Simulation summary

## hexagonal ordered ScTe₀.₅Se₀.₅ in P-6m2, (11-20) surface, 3.9 Å thick film
r2SCAN results
work function Φ: 3.7 eV

## Ba2ScO4 in I4/mmm, (100) surface, 10.3 Å film
PBEsol results
work function Φ: 4.5 eV

## trigonal Mo₂Ti in P-3m1, (10-11) surface, 8.9 Å thick film
r2SCAN+rVV10+SOC results
work function Φ: 4.0 eV

## orthorhombic Mo₃NbW₂ in Cmmm, (010) surface, 4.7 Å thick film
r2SCAN+D3(BJ)-ATM results
work function Φ: 3.8 eV

## rhombohedral ordered InTe₀.₄Se₀.₄S₀.₂ in R3m, (11-20) surface, 8.3 Å thick film
SG4 results
work function Φ: 4.2 eV

## SrLa2P in R3m, (11-20) surface, 4.1 Å film
HISS results
work function Φ: 2.4 eV

## rhombohedral MgPd₄Sn₂ in R-3m, (0001) surface, 21.7 Å thick film
optB88-vdW results
work function Φ: 4.6 eV

## Al₅CuRu₄, (110)-cut slab, around 9 Å thick, {310} surface in the parent cubic setting, substitutional Ni on the outermost Ru sites
r2SCAN results
work function Φ: 4.3 eV

## monoclinic Bi₂CaIn₃ in C2/c, (100) surface, 10.6 Å thick film
r2SCAN+SOC results
work function Φ: 4.1 eV

## orthorhombic MgY₂ in Cmcm, (001) surface, 13.5 Å thick film
LDA results
work function Φ: 3.6 eV

## MnPtGe in P-6m2, (11-20) surface, 10.6 Å film
LDA results
work function Φ: 5.0 eV

## monoclinic Al₅Co₂Ni₂Ru in Cm, (11-20) surface, 4.1 Å thick film
r2SCAN results
work function Φ: 4.8 eV

## CsCl-type LuCd in Pm-3m, (110) surface, 7.7 Å film
rev-vdW-DF2 results
work function Φ: 3.9 eV

## C40 titanium disilicide, (11-20) surface, 8.6 Å thick film
r2SCAN results
work function Φ: 4.1 eV
experiment: TiSi2 (Fddd): work function = 3.95 eV

## cubic GeV in P2₁3, (001) surface, 9.6 Å thick film
WC results
work function Φ: 4.0 eV

## Sb₃Ti₅, (101)-cut slab, t ≈ 7 Å, outermost Ti atoms replaced with Zr
PBEsol results
work function Φ: 3.7 eV

## tetragonal Fe₄Rh₅Zn in P4/mmm, (110) surface, 6.3 Å thick film
PBEsol results
work function Φ: 5.0 eV

## MgIrAgIn in F-43m, (110) surface, 4.6 Å film
HSE06 results
work function Φ: 4.0 eV

## rhombohedral AgAu₂Zn in R-3m, (11-20) surface, 8.6 Å thick film
LDA results
work function Φ: 4.4 eV

## hexagonal LaRh₂ in P6₃/mmc, (10-10) surface, 4.6 Å thick film
PBEsol results
work function Φ: 2.8 eV

## cubic In₂Mg₆N in Fm-3m, (111) surface, 5.1 Å thick film
r2SCAN results
remark: doubtful
work function Φ: 4.0 eV

## tetragonal RuSc₂Zn₄ in P4/nmm, (100) surface, 6.7 Å thick film
r2SCAN+SOC results
work function Φ: 4.1 eV

## monoclinic AuSbSn₃ in P2₁/c, (001) surface, 11.9 Å thick film
PBEsol results
work function Φ: 4.1 eV

## orthorhombic AgMg₄Y in Pmma, (001) surface, 22.9 Å thick film
HSE06 results
work function Φ: 3.3 eV